Relaxed structures from a DFT study of these cases:
- the reaction CoCl2(NH3)* + NH3(g) → CoCl2(NH3)2* at a top Co atom (originally bonded to 5 O) on bare CoO(100)
- the reaction CoCl2(NH3)2* + 2 H* (on O) → Co vacancy holding 2 H + CoCl2(NH3)2(g) at a top Co atom (originally bonded to 5 O) on bare CoO(100)
- the reaction Co* + 2 HCl(g) + 2 NH3(g) → Co vacancy holding 2 H + CoCl2(NH3)2(g) at a top Co atom (originally bonded to 5 O) on bare CoO(100)
- the etch reaction CoO(s) + 2 HCl(g) + 2 NH3(g) → CoCl2(NH3)2(g) + H2O(g) of bulk CoO (Fm-3m)
- a top Co atom (originally bonded to 5 O) carrying 2 Cl and 1 NH3 (the surface has 2 H on its O atoms) on bare CoO(100)
- a top Co atom (originally bonded to 5 O) carrying 2 Cl and 2 NH3 (the surface has 2 H on its O atoms) on bare CoO(100)

They can include metastable forms and reference structures, such as a clean host or a free molecule. Learned potentials proposed many of the starting structures, and made any amorphous part.

A slab (Cl2Co64H8N2O64), relaxed in r2SCAN+rVV10 with the first 32 atoms held:
140
Lattice="11.9444 0 0 2.9861 11.9028 0 0 0 25" pbc="T T F"
Co 1.493 1.45 6.023
Co 4.479 1.45 6.024
Co 7.465 1.45 6.023
Co 10.451 1.45 6.024
O 2.986 2.96 6
O 5.972 2.96 6
O 8.958 2.96 6
O 11.944 2.96 6
Co 1.493 4.425 6.023
Co 4.479 4.425 6.024
Co 7.465 4.425 6.024
Co 10.452 4.425 6.024
O 2.986 5.935 6
O 5.972 5.935 6
O 8.958 5.935 6
O 11.944 5.935 6
Co 4.479 7.401 6.023
Co 7.465 7.401 6.024
Co 10.451 7.401 6.024
Co 13.438 7.401 6.024
O 2.986 8.911 6
O 5.972 8.911 6
O 8.958 8.911 6
O 11.944 8.911 6
Co 4.479 10.377 6.023
Co 7.465 10.377 6.024
Co 10.451 10.377 6.023
Co 13.438 10.377 6.024
O 2.986 11.887 6
O 5.972 11.887 6
O 8.958 11.887 6
O 11.944 11.887 6
Co 2.985 0.024 8.093
Co 5.972 0.023 8.09
Co 8.961 0.022 8.091
Co 11.945 0.024 8.09
O 1.504 1.523 8.124
O 4.47 1.526 8.124
O 7.456 1.518 8.11
O 10.451 1.522 8.11
Co 2.979 3.011 8.121
Co 5.963 3.006 8.104
Co 8.955 3.002 8.09
Co 11.953 3.007 8.099
O 1.492 4.48 8.147
O 4.471 4.475 8.132
O 7.456 4.491 8.117
O 10.461 4.5 8.117
Co 2.981 5.979 8.1
Co 5.955 5.975 8.104
Co 8.958 5.975 8.089
Co 11.964 5.969 8.126
O 4.48 7.472 8.127
O 7.464 7.46 8.111
O 10.466 7.456 8.122
O 13.422 7.464 8.115
Co 2.983 8.936 8.112
Co 5.964 8.941 8.099
Co 8.965 8.947 8.087
Co 11.961 8.945 8.108
O 4.477 10.44 8.113
O 7.466 10.439 8.107
O 10.462 10.434 8.111
O 13.445 10.442 8.116
O 2.991 0.032 10.191
O 5.978 0.021 10.184
O 8.942 0.035 10.185
O 11.944 0.032 10.177
Co 1.487 1.524 10.223
Co 4.478 1.534 10.213
Co 7.455 1.518 10.205
Co 10.447 1.512 10.204
O 5.95 3.025 10.23
O 8.951 2.987 10.186
O 11.95 3.018 10.194
Co 7.456 4.496 10.216
Co 10.442 4.494 10.205
O 2.977 5.997 10.154
O 5.965 5.977 10.215
O 8.959 5.973 10.186
Co 7.476 7.476 10.199
Co 10.479 7.476 10.205
O 2.978 8.947 10.22
O 11.992 8.947 10.226
O 5.98 8.951 10.194
O 8.971 8.956 10.18
Co 4.482 10.449 10.201
Co 7.47 10.449 10.198
Co 10.462 10.445 10.203
Co 13.441 10.44 10.226
O 2.975 3.035 10.328
Co 1.535 4.545 10.323
Co 4.427 4.539 10.258
O 11.962 5.984 10.316
Co 4.451 7.43 10.301
Co 13.476 7.43 10.277
Co 11.839 3.011 12.249
Co 2.986 0.048 12.283
Co 5.972 0.067 12.282
Co 8.964 0.093 12.294
Co 11.904 0.064 12.286
O 1.434 1.454 12.313
O 4.508 1.489 12.27
O 7.478 1.528 12.332
O 10.424 1.57 12.326
Co 6.083 2.994 12.318
Co 8.924 3.058 12.284
O 7.492 4.526 12.311
O 10.366 4.493 12.308
Co 8.956 6.037 12.27
Co 6.048 6.152 12.294
O 7.543 7.503 12.318
O 10.446 7.535 12.264
Co 3.15 9.039 12.299
Co 8.955 9.013 12.277
Co 6.027 9.053 12.281
Co 11.856 9.086 12.321
O 4.486 10.518 12.305
O 7.476 10.468 12.306
O 10.424 10.498 12.317
O 13.417 10.573 12.293
Co 2.936 2.808 12.412
O 1.325 4.375 12.443
O 4.747 4.548 12.388
Co 11.77 5.976 12.428
O 4.638 7.64 12.394
O 13.457 7.829 12.444
H 4.114 4.672 13.107
H 13.505 7.271 13.231
H 3.643 6.686 13.762
Co 1.654 4.727 14.323
N 3.187 6.228 14.575
H 12.437 2.346 14.831
Cl 3.297 3.049 14.783
Cl 11.972 6.39 14.817
H 11.23 3.484 14.858
N 12.196 3.293 15.116
H 3.935 5.807 15.122
H 2.8 6.977 15.145
H 12.241 3.316 16.13

A slab (Cl2Co64H8N2O64), relaxed in r2SCAN+rVV10 with the first 32 atoms held:
140
Lattice="11.9444 0 0 2.9861 11.9028 0 0 0 25" pbc="T T F"
Co 1.493 1.45 6.023
Co 4.479 1.45 6.024
Co 7.465 1.45 6.023
Co 10.451 1.45 6.024
O 2.986 2.96 6
O 5.972 2.96 6
O 8.958 2.96 6
O 11.944 2.96 6
Co 1.493 4.425 6.023
Co 4.479 4.425 6.024
Co 7.465 4.425 6.024
Co 10.452 4.425 6.024
O 2.986 5.935 6
O 5.972 5.935 6
O 8.958 5.935 6
O 11.944 5.935 6
Co 4.479 7.401 6.023
Co 7.465 7.401 6.024
Co 10.451 7.401 6.024
Co 13.438 7.401 6.024
O 2.986 8.911 6
O 5.972 8.911 6
O 8.958 8.911 6
O 11.944 8.911 6
Co 4.479 10.377 6.023
Co 7.465 10.377 6.024
Co 10.451 10.377 6.023
Co 13.438 10.377 6.024
O 2.986 11.887 6
O 5.972 11.887 6
O 8.958 11.887 6
O 11.944 11.887 6
Co 2.978 0.023 8.09
Co 5.97 0.021 8.091
Co 8.961 0.021 8.092
Co 11.942 0.025 8.093
O 1.495 1.518 8.118
O 4.481 1.513 8.11
O 7.465 1.513 8.108
O 10.457 1.515 8.114
Co 2.991 3.009 8.099
Co 5.965 3.003 8.1
Co 8.961 2.999 8.09
Co 11.957 3.006 8.103
O 1.49 4.494 8.114
O 4.484 4.484 8.146
O 7.458 4.496 8.113
O 10.462 4.492 8.121
Co 2.991 5.979 8.104
Co 5.949 5.975 8.12
Co 8.967 5.971 8.09
Co 11.969 5.977 8.111
O 4.477 7.476 8.137
O 7.461 7.452 8.112
O 10.47 7.46 8.113
O 13.44 7.483 8.124
Co 2.989 8.932 8.135
Co 5.949 8.944 8.099
Co 11.958 8.942 8.111
Co 8.953 8.951 8.077
O 4.45 10.438 8.122
O 7.453 10.44 8.1
O 10.462 10.434 8.112
O 13.444 10.428 8.133
O 3.001 0.034 10.178
O 5.967 0.028 10.193
O 8.938 0.02 10.19
O 11.937 0.029 10.191
Co 1.497 1.527 10.219
Co 4.481 1.525 10.21
Co 7.464 1.517 10.205
Co 10.459 1.514 10.208
O 2.981 3.01 10.21
O 5.973 2.99 10.2
O 8.976 2.98 10.185
O 11.974 3.04 10.222
Co 7.476 4.497 10.188
Co 10.47 4.479 10.222
O 2.97 6.006 10.154
O 9.005 5.961 10.184
Co 7.434 7.471 10.175
Co 10.415 7.498 10.186
O 5.928 8.967 10.178
O 8.941 8.98 10.155
Co 7.447 10.45 10.197
Co 10.44 10.449 10.206
Co 13.429 10.439 10.217
Co 4.468 10.452 10.222
Co 1.563 4.526 10.269
Co 4.456 4.541 10.304
O 5.953 5.979 10.264
O 11.997 5.987 10.263
Co 13.476 7.443 10.31
O 2.969 8.93 10.341
O 11.945 8.912 10.251
Co 4.446 7.42 10.355
O 7.56 4.51 12.242
Co 11.535 6.073 12.225
O 7.423 7.544 12.191
Co 2.97 0.108 12.282
Co 5.974 0.087 12.294
Co 8.958 0.097 12.292
Co 11.949 0.095 12.289
O 1.48 1.52 12.29
O 4.484 1.48 12.342
O 7.484 1.549 12.335
O 10.442 1.544 12.316
Co 3.17 2.996 12.302
Co 6.07 3.023 12.282
Co 8.964 3.047 12.295
Co 11.899 2.976 12.323
O 10.471 4.46 12.346
Co 8.822 6.073 12.275
O 10.245 7.558 12.306
Co 8.884 9.037 12.265
Co 5.995 9.075 12.267
Co 11.845 9.12 12.31
O 7.461 10.485 12.318
O 10.412 10.513 12.322
O 13.407 10.524 12.275
O 4.516 10.565 12.326
O 1.571 4.253 12.413
O 4.641 4.38 12.373
Co 6.026 5.943 12.423
Co 3.005 9.14 12.416
O 12.985 7.439 12.545
O 4.591 7.685 12.457
H 1.714 5.073 12.901
H 13.47 7.512 13.386
H 3.78 5.124 13.919
Co 4.713 7.383 14.366
Cl 2.616 8.764 14.748
H 5.253 9.939 14.749
N 3.593 5.695 14.763
Cl 6.607 6.054 14.828
H 2.597 5.809 14.913
N 5.593 9.098 15.212
H 6.609 9.09 15.188
H 3.978 5.179 15.547
H 5.306 9.164 16.183

A slab (Cl2Co64H8N2O64), relaxed in r2SCAN+rVV10 with the first 32 atoms held:
140
Lattice="11.9444 0 0 2.9861 11.9028 0 0 0 25" pbc="T T F"
Co 1.493 1.45 6.023
Co 4.479 1.45 6.024
Co 7.465 1.45 6.023
Co 10.451 1.45 6.024
O 2.986 2.96 6
O 5.972 2.96 6
O 8.958 2.96 6
O 11.944 2.96 6
Co 1.493 4.425 6.023
Co 4.479 4.425 6.024
Co 7.465 4.425 6.024
Co 10.452 4.425 6.024
O 2.986 5.935 6
O 5.972 5.935 6
O 8.958 5.935 6
O 11.944 5.935 6
Co 4.479 7.401 6.023
Co 7.465 7.401 6.024
Co 10.451 7.401 6.024
Co 13.438 7.401 6.024
O 2.986 8.911 6
O 5.972 8.911 6
O 8.958 8.911 6
O 11.944 8.911 6
Co 4.479 10.377 6.023
Co 7.465 10.377 6.024
Co 10.451 10.377 6.023
Co 13.438 10.377 6.024
O 2.986 11.887 6
O 5.972 11.887 6
O 8.958 11.887 6
O 11.944 11.887 6
Co 2.981 0.024 8.09
Co 5.975 0.025 8.087
Co 8.962 0.022 8.091
Co 11.946 0.026 8.094
O 1.495 1.513 8.117
O 4.478 1.512 8.114
O 7.469 1.515 8.103
O 10.457 1.512 8.111
Co 2.986 3.009 8.101
Co 5.967 3.002 8.099
Co 8.959 3.002 8.092
Co 11.953 3.006 8.101
O 1.487 4.494 8.132
O 4.48 4.486 8.141
O 7.457 4.5 8.116
O 10.456 4.496 8.121
Co 2.982 5.971 8.107
Co 5.955 5.969 8.117
Co 8.96 5.977 8.093
Co 11.961 5.979 8.113
O 4.48 7.476 8.108
O 7.455 7.459 8.121
O 10.463 7.464 8.124
O 13.443 7.485 8.121
Co 2.983 8.939 8.121
Co 5.959 8.946 8.091
Co 8.959 8.942 8.091
Co 11.953 8.942 8.113
O 4.456 10.429 8.126
O 7.455 10.433 8.108
O 10.46 10.432 8.113
O 13.448 10.432 8.134
O 0.012 0.023 10.204
O 3.003 0.013 10.18
O 5.994 0.032 10.181
O 8.955 0.028 10.19
Co 1.501 1.524 10.22
Co 4.483 1.526 10.216
Co 7.471 1.522 10.203
Co 10.456 1.521 10.205
O 2.976 3.002 10.207
O 5.983 3.001 10.189
O 8.962 2.989 10.186
O 11.949 3.011 10.199
Co 7.46 4.496 10.211
Co 10.452 4.492 10.212
O 2.978 6.017 10.172
O 8.956 5.968 10.185
O 11.969 6.024 10.24
Co 4.454 7.452 10.242
Co 7.431 7.459 10.205
Co 10.444 7.467 10.233
O 5.912 8.929 10.202
O 11.97 8.934 10.247
O 8.942 8.96 10.177
Co 4.479 10.448 10.219
Co 10.454 10.444 10.204
Co 13.439 10.444 10.224
Co 7.482 10.461 10.187
Co 1.538 4.531 10.303
Co 4.454 4.523 10.297
O 5.93 5.999 10.271
Co 13.461 7.449 10.284
O 2.98 8.919 10.348
Co 6.111 9.09 12.219
Co 3.005 0.084 12.284
Co 5.977 0.104 12.285
Co 8.959 0.112 12.289
Co 11.943 0.113 12.281
O 1.505 1.485 12.318
O 4.467 1.501 12.304
O 7.479 1.552 12.331
O 10.441 1.567 12.321
Co 6.017 2.997 12.288
Co 11.889 2.998 12.3
Co 2.959 3.065 12.28
Co 8.951 3.068 12.294
O 4.586 4.341 12.346
O 7.524 4.523 12.287
O 10.385 4.531 12.318
Co 11.879 5.862 12.31
Co 8.9 6.064 12.283
H 3.635 6.665 12.268
O 10.337 7.518 12.305
O 7.398 7.561 12.261
Co 8.954 9.01 12.282
Co 11.825 9.086 12.32
O 4.591 10.443 12.304
O 7.539 10.511 12.302
O 10.444 10.514 12.313
O 13.432 10.563 12.291
O 1.339 4.37 12.385
Co 6.021 5.915 12.438
Co 2.996 9.19 12.42
O 13.086 7.512 12.533
O 4.278 7.327 12.583
H 13.591 7.475 13.358
H 3.8 4.843 13.818
H 2.243 5.234 13.895
N 3.108 5.306 14.452
Cl 6.235 6.237 14.846
Co 4.097 7.055 14.828
Cl 2.815 8.967 14.805
H 2.983 4.716 15.269
N 4.127 7.141 16.957
H 4.357 8.092 17.224
H 4.852 6.534 17.323
H 3.25 6.914 17.414
